Crystal	Symmetry	System	Functional	Result
Na<sub>2</sub>HgTe<sub>2</sub>	Ibam, no. 72	-	optB86b-vdW	density 5.40 g/cm³; energy above competing phases 10 meV/atom
BaMg<sub>2</sub>Cl<sub>6</sub>	P-31m, no. 162	-	r2SCAN+rVV10	density 2.74 g/cm³; energy above competing phases 35 meV/atom; cohesive energy 3.99 eV/atom
La<sub>3</sub>BiO<sub>7</sub>	Cmcm, no. 63	-	r2SCANh	theoretical band gap 2.71 eV
Ti<sub>10</sub>O<sub>13</sub>	C2/m, no. 12	(205) surface	r2SCAN meta-GGA	work function 2.29 eV
MnAl<sub>31</sub>	Pm-3m, no. 221	-	r2SCAN meta-GGA	density 2.90 g/cm³; energy above competing phases 8 meV/atom; states at Fermi level 0.41 per eV per atom
La2NiSb2	P63/mmc	-	r2SCAN+rVV10	magnetic moment 0.00 μB per atom
Ta<sub>2</sub>Te	P4/nmm, no. 129	-	r2SCAN+D4	bulk modulus 66 GPa
Zr<sub>2</sub>Ni<sub>2</sub>Hg	P4/mbm, no. 127	-	r2SCAN meta-GGA	magnetic moment 0.00 μB per atom
Tl<sub>2</sub>TeS<sub>4</sub>	C2/m, no. 12	-	r2SCAN+rVV10	formation energy -0.21 eV per atom
Zn12W11MoO48	C2	-	r2SCANh	volume 10.9 Å³ per atom
MnNiSi<sub>2</sub>	P2<sub>1</sub>, no. 4	-	r2SCAN meta-GGA	mean energy of a set of vacancies 1.13 eV
ScHfSb	P4/nmm, no. 129	(001) surface	r2SCAN meta-GGA	adsorption energy of H by r2SCAN 0.03 eV
TaW	Fd-3m, no. 227	point defect Fe<sub>i</sub>	r2SCAN meta-GGA	volume that one added Fe atom takes up 18.7 Å³; change of the cell's net moment with one Fe atom added 0.00 μB
La<sub>6</sub>Ir<sub>3</sub>Pd	P2<sub>1</sub>/m, no. 11	(10-2) surface	r2SCAN meta-GGA	adsorption energy of H2O by r2SCAN -0.72 eV; adsorption energy of NH3 by r2SCAN -0.74 eV; adsorption energy of H2O less that of NH3 by r2SCAN 0.019 eV
Ba<sub>2</sub>Cu<sub>3</sub>VS<sub>6</sub>	C2/c, no. 15	-	HSE06 hybrid DFT	theoretical least direct gap 1.65 eV
LaYPd<sub>4</sub>	Cmcm, no. 63	(150) surface	the study of adsorption in HSE06+D4 (starting from r2SCAN's structures)	adsorption energy of H by HSE06+D4 -1.06 eV; adsorption energy of CO by HSE06+D4 -1.74 eV; adsorption energy of H less that of CO by HSE06+D4 0.68 eV